{"compound": "C at the Σ11 (332) symmetric tilt boundary about [1-10] in fcc Cu", "system": "interstitial segregant, 0.83 atoms/nm² of boundary", "method": "r²SCAN + Landauer transport", "remark": "this method missed its lab check on pure metals' clean boundaries; may not be converged", "specific resistance added to the clean boundary's [fΩ m²]": 0.065, "specific resistance [fΩ m²]": 0.247, "mean electron reflection probability [%]": 21.7, "Landauer conductance per area [×10¹⁵ S/m²]": 0.8774}
{"compound": "C interstitial at the 48.9° asymmetric Σ51 (1 -4 0)/(-10 -2 7) grain boundary in bcc Mo", "system": "site no. 3 of 123 in order of increasing energy from a machine-learning potential, 0.81 solutes per nm²", "method": "r²SCAN + Landauer transport", "remark": "this method missed its lab check on pure metals' clean boundaries", "specific resistance added to the clean boundary's [fΩ m²]": 0.037, "specific resistance [fΩ m²]": 1.06, "mean electron reflection probability (incident from the (1 -4 0) grain) [%]": 57.2, "mean electron reflection probability (incident from the (-10 -2 7) grain) [%]": 55.1, "Landauer conductance per area [×10¹⁵ S/m²]": 0.5317}